Simulation summary

Q: What does MACE-MPA-0+D3(BJ) (machine-learned potential) give for CsRbVF2Br4 in I-4m2 (remark: doubtful: it relaxed to a cell whose proportions differ from the given one's by over 8%)?
A: The max. Γ phonon freq. (computed cell) is 622.9 cm-1 and the enthalpy of mixing ΔH_mix from the I4/mmm end members Rb2VF2Br4 and Cs2VF2Br4 is 2.469 meV/atom.

Q: What does PET-OMat-S (machine-learned potential) give for NiAg7Al8 in Pm-3m?
A: The max. Γ phonon freq. (computed cell) is 264.9 cm-1.

Q: What does SevenNet-0 (machine-learned potential) give for MnV2Co6Ge3 in Immm?
A: The max. Γ phonon freq. (computed cell) is 260.2 cm-1.

Q: What does MACE-MPA-0 (machine-learned potential) give for AgAuLiPO4 in I-4?
A: The max. Γ phonon freq. (computed cell) is 890.2 cm-1.

Task: estimate the SevenNet-0 (machine-learned potential) result for V6MoMn in Cmmm.
Answer: max. Γ phonon freq. (computed cell) 231.8 cm-1

Task: estimate the MACE-MPA-0+D3(BJ) (machine-learned potential) result for Pb3Sc4O9 in R-3m.
Answer: max. Γ phonon freq. (computed cell) 718.2 cm-1

Task: estimate the PET-OMat-S (machine-learned potential) result for La3Ni2N3SbP in Cmcm.
Answer: max. Γ phonon freq. (computed cell) 735.9 cm-1 and enthalpy of mixing ΔH_mix from the I4/mmm end members La3Ni2N3P2 and La3Ni2N3Sb2 10.41 meV/atom

Task: estimate the PET-OMat-S (machine-learned potential) result for La2SeS in P4/mmm.
Answer: max. Γ phonon freq. (computed cell) 219.2 cm-1 and enthalpy of mixing ΔH_mix from the Fm-3m end members LaS and LaSe 19.65 meV/atom